- L10 FePt [P4/mmm], +3% uniaxial strain along [100], other dimensions held: HSE06 calculated band gap 0.00 eV
- Ca4Co [Pm-3m, No. 221]: LDA calculated band gap 0.00 eV